* Cu3Ga3Te4Se2 (C2), Co dopant on a Cu site: the study of a defect (r²SCAN+rVV10, against HSE06's band edges) defect's formation energy in mid-gap, under the growth that favours it 0.35 eV
* Y2RhGa (Fm-3m): r²SCAN+rVV10 net moment 0.00 μB/atom